r²SCAN+rVV10 predicts that the reaction SiCl3* + H* → SiCl2* + HCl(g) (elimination from an adsorbed fragment; the group's Cl leaves with the other site's H, and its Si atom bonds to that site) at two bonded surface atoms (Ge-SiCl3 and Ge-H) on Si(110) slab with the remaining surface sites capped by H atoms (computational cell spanning 1.25 nm^2) (remark: the saddle may be that of another motion) has a TS bond length of the new Cl-H bond of 1.34 angstrom, a TS bond length of the new Si-Ge bond of 3.43 angstrom, a saddle-point distance R(Si···Cl) of the bond broken in the reaction of 3.93 angstrom and a saddle-point distance R(Ge···H) of the bond broken in the reaction of 2.22 angstrom.